Calculated properties

* ZnMnSnO₄ (P4₁22, #91): r2SCAN+U V/N 12.0 A^3/atom
* Sc₂MgIn (Cmcm, #63): DFT-r2SCAN Bader volume averaged over Sc sites 15.3 Å³, Bader volume averaged over Mg sites 15.8 Å³, Bader volume averaged over In sites 43.4 Å³
* Rb₂TlSbF₆ (R3, #146): DFT-r2SCAN in-plane (ab) hole effective mass 1.6 m_0, hole effective mass along c 2.5 m_0
* BaCa3Mg4 (P4/mmm): DFT-r2SCAN mean imaginary part of the interband dielectric function from 800 to 2500 nm 21
* Sc₂Pt₂Al₃Si (Cm, #8): DFT-r2SCAN ⟨q_Bader⟩(Sc) 1.58 e, ⟨q_Bader⟩(Pt) -3.44 e, ⟨q_Bader⟩(Al) 1.37 e, ⟨q_Bader⟩(Si) -0.39 e
* CdCoCl4 (C2/m): r2SCAN+U+rVV10 effective hole mass for density of states calculations 4.8 m_0, 300 K effective density of valence-band states NV 2.7e+20 cm⁻³, spacing between the uppermost valence band and the next one of like spin 0.00 eV
* Ca₂ScO₃ (Immm, #71): DFT-r2SCAN worst-axis ρ0λ 18.1 ×10⁻¹⁶ Ω m²
* NiSi₄P₄ (P1, #1): DFT-r2SCAN C_abs/V of a small sphere in water (400–700 nm) 6.4 μm²/μm³, C_abs/V of a small sphere in water (700–1350 nm) 2.3 μm²/μm³